| formula | system | method | remark | ¹⁷O quadrupolar coupling constant C_Q [MHz] | asymmetry parameter η of the electric field gradient tensor |
|---|---|---|---|---|---|
| low-density amorphous InGaZnO₄ (5.53 g/cm³) | O atom (bonded to 1 In and 2 Zn; 3.50 Å from the defect) at interstitial H (charge -1; as H on metal; nearest metals Zn at 1.6 Å, Zn at 1.7 Å, Zn at 2.5 Å, Zn at 2.9 Å and Zn at 3.1 Å) | r2SCAN | such values missed their lab check; a learned potential made the glass; usually not the lowest form at this charge; includes a lasting rearrangement of the glass | 4.99 | 0.25 |